Simulation summary

Crystal & Symmetry & Functional & Computed VBM–CBM gap [eV] \\
\hline
K2Sn2Se5 & No. 15 & DFT-HSE06 & 1.68 \\